Computed values

When Ba on the La site (Ba_{La}) in La2O4Sr (Cmcm) (25% Ba substitution) is calculated with DFT (r2SCAN), the total spin moment ms of the cell is 1 Bohr magnetons.

We ran r²SCAN+D3(BJ)-ATM on Sr substituting for Ru in RuAl2 (Fddd) (1 in 8) (remark: doubtful) and found that its total spin moment ms of the cell is 0.150 Bohr magnetons and its largest local magnetic moment (spin contribution) is 0.015 Bohr magnetons.

When Ni substituting for Te in TeO2 (P212121) (12.5% Ni) is calculated with MS1, the total spin moment ms of the cell is 2 Bohr magnetons and the largest local magnetic moment (spin contribution) is 1.696 Bohr magnetons.

We ran DFT-PBEsol on a neutral vacancy on the Tl sublattice (V_{Tl}) in CsO2Tl (R-3m) (supercell of 28 atoms) and found that its total spin moment ms of the cell is 3 Bohr magnetons and its largest local magnetic moment (spin contribution) is 0.242 Bohr magnetons.